substitutional P on the Sc site at the Al<sub>3</sub>Sc(111)/Ti(0001) coincidence interface, one solute atom per 0.87 nm², matched at 1:4 surface cells, rotated by 0°, Ti strained by -1.6% and -1.6%
functional: r2SCAN meta-GGA
remark: not checked against measurements; an idealized interface, with no sites tried inside the Ti
solute segregation energy to the energetically preferred site from a substitutional site in bulk Al<sub>3</sub>Sc (negative if bound): -2.11 eV

interstitial Rh in amorphous TeO<sub>2</sub>, charge 0, mean over cells' lowest sites
functional: r2SCAN+rVV10 on r2SCAN geometries
remark: not checked against measurements; a learned potential made the glass
dissolution energy relative to bulk Rh: 1.17 eV
solution energy referenced to the isolated Rh atom: -4.62 eV

reaction Rh(MeCp)(chd)* + O* → Rh(chd)* + cyclo[C(CH3)(O)CHCHCHCH]* on Rh(211), chd: 1,3-cyclohexadiene
functional: harmonic transition-state theory on rev-vdW-DF2
remark: this method missed its lab check on barriers; an adsorbate's ring lies on the surface, and has nearly left its metal; the barrier may be too low, as DFT didn't follow the whole path; only an estimate, as no saddle converged
log10 of the forward rate constant in s⁻¹ at 200 °C, per site at unit coverages: 0.3
log10 of the forward rate constant in s⁻¹ at 300 °C, per site at unit coverages: 2.5
log10 of the forward rate constant in s⁻¹ at 400 °C, per site at unit coverages: 4.1

gaseous CoMe(CO)3, name: tricarbonyl(methyl)cobalt
functional: G0W0@ωB97X-D3(BJ)//ωB97X-D3(BJ)
remark: not checked against measurements; a ground state's spin is unsure
binding energy of occupied level 1, counted from the highest, with levels of like energy grouped: 7.7 eV
binding energy of occupied level 2, counted from the highest, with levels of like energy grouped: 8.2 eV
binding energy of occupied level 3, counted from the highest, with levels of like energy grouped: 8.4 eV
binding energy of occupied level 4, counted from the highest, with levels of like energy grouped: 9.5 eV
binding energy of occupied level 5, counted from the highest, with levels of like energy grouped: 9.8 eV
binding energy of occupied level 6, counted from the highest, with levels of like energy grouped: 13.1 eV

hydroxylated hexagonal (wurtzite) ZnO(10-10) with terminal OH at 3.0, bridging OH at 3.0 and H<sub>2</sub>O at 3.0 per nm², Si atom (in ClH2Si; bonded to 2 H and Cl, and to O of the surface) of the adsorbed product of the step O-H* + SiH2Cl2 → O-SiH2Cl* + HCl, coverage 0.75 per nm²
functional: r2SCAN ΔSCF on r2SCAN+rVV10 geometries
remark: its lab check passed, but had no case like this; the product may have lower forms
Si 2p3/2 core-level binding energy (CLBE, from the surface's pre-adsorption vacuum level, aligned to one measured peak): 106.53 eV

theta-alumina, hydrogen–nitrogen complex (H<sub>i</sub>–N<sub>O</sub>), charge +1, spin 1/2, on the O site with 3 Al at a mean 1.79 Å, about C1 symmetry, nucleus: O with 3 Al at 1.75 to 1.89 Å, 2.6 Å from the atom with the most spin
functional: HSE06 hybrid DFT
remark: this charge is never the stable one
¹⁷O principal hyperfine coupling constant (smallest in magnitude): -12.5 MHz
¹⁷O principal hyperfine coupling constant (middle by magnitude): -12.5 MHz
largest-magnitude principal value of the ¹⁷O hyperfine tensor: -41.4 MHz
core-polarization contribution to the ¹⁷O isotropic hyperfine coupling constant: 7.60 MHz

reaction 19 Mo2N(s) + Mo(N(CH3)2)4(g) → 8 Mo2C(s) + 23 MoN(s) + 12 H2(g)
functional: rev-vdW-DF2
remark: this method missed its lab check, putting depositions too far uphill
electronic reaction energy ΔE<sub>r</sub>: -6.73 eV
Gibbs free energy of reaction at 200 °C and 1 bar partial pressure of each gas: -14.09 eV
Gibbs free energy of reaction at 300 °C and 1 bar partial pressure of each gas: -15.07 eV
Gibbs free energy of reaction at 400 °C and 1 bar partial pressure of each gas: -16.05 eV

perovskite KTaO3, (111) film at -2% biaxial strain, space group R-3m, pseudocubic axes a ≤ b ≤ c, single domain at 0 K and fixed strain
functional: r2SCAN+rVV10 with PBEsol's Born charges and ε∞
remark: this method missed its lab check; the soft mode is very sensitive to the pseudopotentials
large-signal out-of-plane permittivity over ±1 MV/cm: 124
P<sub>ind</sub> normal to the film (E = 1 MV/cm): 10.86 μC cm⁻²
out-of-plane W<sub>st</sub> at 1 MV/cm: 5.10 J/cm³

rhombohedral barium titanate, substitutional erbium impurity at the barium site (ErBa)
functional: DD-RSH-CAM
remark: a further charge may be stable; this method missed its lab check
maximum stable charge state: 1 e
lowest value of q among the stable charge states: 0.00 e

fluorinated (-111) facet of m-HfO<sub>2</sub> carrying 18.3 F per nm², one impact of a neutral 5 eV O atom, incident along the normal, on a line that passes 1.14 Å from F 1.0 Å above the top and 1.30 Å from Hf 0.5 Å below the top, slab at 0 K
functional: r2SCAN molecular dynamics
remark: not checked against measurements; one trajectory, not a mean
z<sub>top</sub> − z_O for the O that stays, relaxed, with z<sub>top</sub> the host's highest atom: -0.9 Å
number of bonds of the slab remaining broken among retained atoms, after relaxation: 2
number of bonds created between the surviving slab atoms after relaxation: 0.00

ordered Hf<sub>0.5</sub>Zr<sub>0.5</sub>O<sub>2</sub> (Pc, #7), yttrium–lanthanum complex (YHf–LaZr), an ordered alloy, in its lowest form at each charge
functional: r2SCAN meta-GGA
remark: not checked against measurements
relaxation volume in charge state 0: 21.0 Å^3
dE_f/dε for biaxial strain in the (001) plane, tension positive, q = 0: -310 meV/%
dE_f/dε (uniaxial stress ∥ [100], tensile ε > 0, q = 0): -98 meV/%

zinc-blende ZnS(110) with 1 ML of H<sub>2</sub>S (one per surface Zn), one-third dissociated into SH and H, loss peak (mostly the S-H stretch of weakly hydrogen-bonded SH bonded to three Zn) in the infrared difference spectrum (after less before, reacting groups only, field normal to the surface, 20 cm-1 line width) of the step S-H* + HfCl4 → S-HfCl3* + HCl, 1.2 nm² cell
functional: r2SCAN+rVV10
remark: the product may have lower forms
harmonic vibrational frequency: 2551 1/cm

monoclinic ZrO2 (P21/c), vanadium (V, which isn't a vacancy) on Zr's site, charge -1, spin 1, about C1 symmetry, nucleus: O with 2 Zr at 2.03 to 2.05 Å and 1 V at 2.05 Å, 2.05 Å from the atom with the most spin
functional: PBEsol on HSE06 geometries
isotropic hyperfine parameter a for ¹⁷O: 0.99 MHz
electron–nuclear dipolar coupling constant T for ¹⁷O (A∥ = A<sub>iso</sub> + 2T): 1.05 MHz
site spin magnetisation (Voronoi-cell integration): 0.006 electrons

a-In–Ga–Zn–O with cation ratio In:Ga:Zn = 1:4:1, Ga atom (bonded to 4 O; 2.70 Å from the defect) at an O vacancy holding one H (charge -1; as H on metal; the missing O was bonded to 2 Ga and 1 Zn; nearest metals Ga at 1.3 Å, Ga at 1.7 Å, Zn at 2.1 Å, Ga at 3.0 Å and Ga at 3.5 Å)
functional: HSE06 on r2SCAN geometries
remark: such values missed their lab check; a learned potential made the glass; metals trap two of the electrons, and in HSE06 such forms are almost never as stable as charge +1; the sign means little, as η is near 1
C_Q (e²qQ/h) of ⁷¹Ga: 16.3 MHz

bare bixbyite Y2O3(111), ligand transfer O* + PCl3 → O-PCl2* + Cl*, which hands Cl to a top Y atom (originally bonded to 5 O), 1.94 nm² cell
functional: r2SCAN+rVV10
remark: the ligand ends on another atom
zero-point energy correction to the reaction energy, from separated reactants to product: 0.04 eV

interstitial H in the near-interface region of a pseudomorphic Al<sub>0.5</sub>Ga<sub>0.5</sub>N/GaN(0001) heterostructure, 2.6 Å into the Al0.5Ga0.5N from interface 2, the N face, (000-1), of GaN against Al0.5Ga0.5N, bonded to 1 Ga + 1 N at charge +1, bonded to 1 Al + 2 Ga at charge -1
functional: HSE06 hybrid DFT
remark: one site in one model; shallow levels aren't counted
stable charge state q at E<sub>F</sub> = E<sub>V</sub> (GaN): 1 e
favored charge state under n-type-limit conditions, E<sub>F</sub> = E<sub>C</sub> of GaN: -1 e